According to r²SCAN, Rh5Zn2Al (I4/mmm) has a ΔE_f of -0.44 eV atom⁻¹. At the r²SCAN+rVV10 level, TiRbCl5 (Imm2, No. 44) shows a ΔE_f of -1.98 eV atom⁻¹. At the r²SCAN+U level, Mn2O3 (C2/c) shows a ΔE_f of -1.98 eV atom⁻¹. Experiment gives Mn2O3 (phase not stated) a formation enthalpy of -959.8 kJ/mol, or -1.99 eV/atom (298 K). According to r²SCAN+rVV10, Zr3Pb2Se8 (C2/m, No. 12) has a ΔE_f of -1.23 eV atom⁻¹. At the r²SCAN level, Pd3RhZr8 (P4/mmm, No. 123) shows a ΔE_f of -0.51 eV atom⁻¹. According to r²SCAN+rVV10, C12H13N5O5 (P21) has a ΔE_f of -0.38 eV atom⁻¹. At the r²SCAN level, Ti3NbMn (C2/m) shows a ΔE_f of 0.03 eV atom⁻¹. According to r²SCAN, PdIrTi6 (I4/mmm, No. 139) has a ΔE_f of -0.42 eV atom⁻¹. At the r²SCAN level, CsZn2In2F7 (R32) shows a ΔE_f of -2.36 eV atom⁻¹. According to r²SCAN, Sn3CoSc (Cmmm, No. 65) has a ΔE_f of -0.14 eV atom⁻¹. At the r²SCAN level, LaAm4O(BO3)3 (Cm) shows a ΔE_f of -2.95 eV atom⁻¹. According to r²SCAN, La2FeC2 (Pnma) has a ΔE_f of -0.11 eV atom⁻¹. According to r²SCAN+rVV10, BaLaCl5 (C2/c) has a ΔE_f of -2.94 eV atom⁻¹. At the r²SCAN+rVV10 level, FrCmSe4 (P4/nbm, No. 125) shows a ΔE_f of -1.30 eV atom⁻¹. At the r²SCAN+rVV10 level, OsC4O4Cl2 (P4_2/mnm, No. 136) shows a ΔE_f of -0.78 eV atom⁻¹. According to r²SCAN, Mo2ZrScC3 (Cm, No. 8) has a ΔE_f of -0.51 eV atom⁻¹. According to r²SCAN, Ru4TiSr10O20 (I4/mmm, No. 139) has a ΔE_f of -2.55 eV atom⁻¹. At the r²SCAN level, NbAsTe (Immm, No. 71) shows a ΔE_f of -0.51 eV atom⁻¹. According to r²SCAN+rVV10, KRbPS4 (P2_1/m, No. 11) has a ΔE_f of -0.88 eV atom⁻¹. According to r²SCAN, Al3ZnCa3Ge2 (P-62m, No. 189) has a ΔE_f of -0.52 eV atom⁻¹. At the r²SCAN level, Ga5RhRu4 (P4/mmm, No. 123) shows a ΔE_f of -0.42 eV atom⁻¹. At the r²SCAN level, Ti3S (P4_2/n, No. 86) shows a ΔE_f of -0.92 eV atom⁻¹. At the r²SCAN level, AuPtY (I4mm, No. 107) shows a ΔE_f of -0.99 eV atom⁻¹. At the r²SCAN level, Zn12Sm (I4/mmm, No. 139) shows a ΔE_f of -0.23 eV atom⁻¹. According to r²SCAN+U, V2Co2BaO8 (R-3, No. 148) has a ΔE_f of -2.32 eV atom⁻¹. At the r²SCAN level, Ga2Zn5Cu5 (R-3m, No. 166) shows a ΔE_f of -0.06 eV atom⁻¹. According to r²SCAN, Pt5IrRh6 (Immm, No. 71) has a ΔE_f of -0.02 eV atom⁻¹. According to r²SCAN, Al6PtGd2Si4 (R-3m, No. 166) has a ΔE_f of -0.57 eV atom⁻¹. At the r²SCAN level, Ti2CdBa3O8 (P-3m1, No. 164) shows a ΔE_f of -3.01 eV atom⁻¹. According to r²SCAN+rVV10, Sn4SbSe3 (I4/mmm, No. 139) has a ΔE_f of -0.30 eV atom⁻¹. At the r²SCAN level, AlIrSr (Pbcm, No. 57) shows a ΔE_f of -0.61 eV atom⁻¹. At the r²SCAN level, Rh7Y4Si6 (Im-3m, No. 229) shows a ΔE_f of -1.09 eV atom⁻¹.